Computed values

At the r²SCAN level, PdPb2 [I4/mcm] shows a net magnetic moment μ of 0.00 μB per atom.
At the r²SCAN level, SrMg₄Sn₃ [P4/mmm] shows a net magnetic moment μ of 0.00 μB per atom.
According to r²SCAN, Ba₃Lu₂O₅Te [P4/mmm] has a net magnetic moment μ of 0.00 μB per atom.
At the r²SCAN level, RbNaMg₂H₆ [Fm-3m] shows a net magnetic moment μ of 0.00 μB per atom.
According to r²SCAN+rVV10, Li₂HgPb [P4/mmm] has a net magnetic moment μ of 0.00 μB per atom.
At the r²SCAN+rVV10 level, Sc₃Ta₃O₂Se₁₀ [P-1] shows a net magnetic moment μ of 0.00 μB per atom.
According to r²SCAN+rVV10, NaCa4LaN2 [R-3m] has a net magnetic moment μ of 0.00 μB per atom.
According to r²SCAN, NbN [I41md] has a net magnetic moment μ of 0.00 μB per atom.
At the r²SCAN level, K₃LiCa₄(BO₃)₄ [R3] shows a net magnetic moment μ of 0.00 μB per atom.
According to r²SCAN, Pd₂PtTl₃ [Cmmm] has a net magnetic moment μ of 0.00 μB per atom.
According to r²SCAN, BaTb₂CoO₅ [Immm] (remark: 4f moments left out) has a net magnetic moment μ of 0.00 μB per atom.
At the r²SCAN level, BaNiSn2Bi [I4mm] shows a net magnetic moment μ of 0.00 μB per atom.
According to r²SCAN+rVV10, KLi₂TaS₄ [I-42m] has a net magnetic moment μ of 0.00 μB per atom.
At the r²SCAN+rVV10 level, HgIn₃Sb₃Te [R3m] shows a net magnetic moment μ of 0.00 μB per atom.
At the r²SCAN level, Cs₈Hf₄SbF₂₁ [P3m1] shows a net magnetic moment μ of 0.00 μB per atom.
At the r²SCAN+rVV10 level, KLiHgS₂ [P3m1] shows a net magnetic moment μ of 0.00 μB per atom.
According to r²SCAN+rVV10, Rb2K2ZnSb2 [R-3m] has a net magnetic moment μ of 0.00 μB per atom.
At the r²SCAN+rVV10 level, Ca₄IrN₃ [C2/m] shows a net magnetic moment μ of 0.00 μB per atom.
At the GGA-PBE level, C15 HfZn₂ shows a net magnetic moment μ of 0.25 μB per atom.
According to r²SCAN+rVV10, Sc₃Ni₂PtBi₃ [I-4m2] has a net magnetic moment μ of 0.00 μB per atom.
At the r²SCAN level, Lu(BF4)F2 [I-4] shows a net magnetic moment μ of 0.00 μB per atom.
At the r²SCAN+rVV10 level, ZnIr2Te4 [Fd-3m] shows a net magnetic moment μ of 0.00 μB per atom.
According to r²SCAN, Li2NiRuAs2 [Pmc21] has a net magnetic moment μ of 0.00 μB per atom.
According to r²SCAN+U, LiCo₃O₄ [C2/m] has a net magnetic moment μ of 0.00 μB per atom.
According to r²SCAN, SrMg₃Sb₂H₂ [P-3m1] has a net magnetic moment μ of 0.00 μB per atom.
According to GGA-PBE, Hf₂RuPd [Fm-3m] has a net magnetic moment μ of 0.00 μB per atom.
At the r²SCAN+D4 level, SbF₄ [C2] shows a net magnetic moment μ of 0.00 μB per atom.
At the r²SCAN level, BaGeSiH [P4/nmm] shows a net magnetic moment μ of 0.00 μB per atom.
At the r²SCAN level, CaGa2GeO6 [P21/c] shows a net magnetic moment μ of 0.00 μB per atom.
At the r²SCAN level, CaAu₄Zn₂ [I4/mmm] shows a net magnetic moment μ of 0.00 μB per atom.
At the r²SCAN level, Ag₂ScO₂ [P-3m1] shows a net magnetic moment μ of 0.00 μB per atom.
At the r²SCAN level, LiCu4Br5 [Imm2] shows a net magnetic moment μ of 0.00 μB per atom.